compound & symmetry & measured & theory & remark & result \\
\hline
lithium cobalt fluoride Li3CoF5 & P3, no. 143 & - & r2SCAN+U & the magnetic order is undecided & largest atomic moment 2.64 μB; magnetisation 0.14 T; lead of parallel spins over the best other order -11 meV per magnetic atom \\
Ca3HgGe & P4/nmm & - & r²SCAN & - & largest atomic moment 0.03 μB; magnetisation 0.02 T; size of the spin polarisation at Fermi level 23 % \\
Ta2Si2N5 & P-6m2, no. 187 & - & r2SCAN+rVV10 & - & largest atomic moment 0.11 μB; magnetisation 0.09 T; size of the spin polarisation at Fermi level 75 %; lead of parallel spins over the best other order 26 meV per magnetic atom \\
chromium aluminium carbide MAX phase & - & - & r²SCAN & - & largest atomic moment 1.32 μB; magnetisation 0.00 T; size of the spin polarisation at Fermi level 0.0 %; lead of parallel spins over the best other order -75 meV per magnetic atom \\
BiCoO3 (bismuth cobaltate) & Cc, no. 9 & BiCoO3 (tetragonal perovskite, P4mm): ordered moment = 3.24 μB (for Co, 5 K, neutron powder diffraction) & r2SCAN+U & - & largest atomic moment 2.85 μB; magnetisation 0.00 T; lead of parallel spins over the best other order -87 meV per magnetic atom \\
monoclinic technetium(IV) oxide & - & - & r²SCAN & - & largest atomic moment 1.18 μB; magnetisation 0.00 T; lead of parallel spins over the best other order -119 meV per magnetic atom \\
sodium lead fluoride Na3PbF6 & R3, no. 146 & - & rev-vdW-DF2 & the magnetic order is undecided & largest atomic moment 0.14 μB; magnetisation 0.06 T; size of the spin polarisation at Fermi level 49 %; lead of parallel spins over the best other order 2.9 meV per magnetic atom \\
Fe-Pt-Ga compound Fe3Pt2Ga & Cmmm, no. 65 & - & r2SCAN+rVV10 & - & largest atomic moment 3.11 μB; magnetisation 1.31 T; size of the spin polarisation at Fermi level 61 %; lead of parallel spins over the best other order 61 meV per magnetic atom \\
zinc chromium fluoride ZnCrF6 & R-3, no. 148 & - & r2SCAN+U & - & largest atomic moment 1.65 μB; magnetisation 0.24 T; lead of parallel spins over the best other order 1 meV per magnetic atom \\
Fe2CoRh & Fm-3m & - & GGA-PBE & - & largest atomic moment 3.01 μB; magnetisation 2.00 T; size of the spin polarisation at Fermi level 71 %; lead of parallel spins over the best other order 101 meV per magnetic atom \\
Ba-Cu-Ga compound BaCuGa & P-6m2, no. 187 & - & r²SCAN & - & largest atomic moment 0.10 μB; magnetisation 0.09 T; size of the spin polarisation at Fermi level 3 % \\
Ti2PoS3 & P-6m2, no. 187 & - & rev-vdW-DF2 & the magnetic order is undecided & largest atomic moment 0.38 μB; magnetisation 0.10 T; size of the spin polarisation at Fermi level 38 %; lead of parallel spins over the best other order 1 meV per magnetic atom \\